Calculated properties

formula & space group & theory & result \\
\hline
ilmenite-type CuVO$_{3}$ & No. 148 & PBEsol with ACBN0's U's & calculated electronic band gap from the ACBN0 pseudohybrid functional 0.85 eV \\
K3Pr4CuPd24O32 & Imm2 & DFT (PBEsol) & formation energy -1.05 eV per atom \\